DFT results

Ti5AlSb2 (C2/c), neutral vacancy on the aluminum sublattice, 32 atoms per supercell | r2SCAN | mean density of states in a window of roughly ±0.4 eV centred on EF 0.957 states/eV per atom